[r2SCAN+SOC] AuSiAs in #160: volume = 23 Å³/atom
[r2SCAN] AgLaY in #63: volumetric mass density = 6.535 g/cc, mean NN distance = 3.112 Å, cell parameter a = 5.189 Å, lattice parameter b = 12.54 Å, unit-cell parameter c = 5.241 Å, average distance from the Ag site to its 12 nearest neighbors = 3.373 Å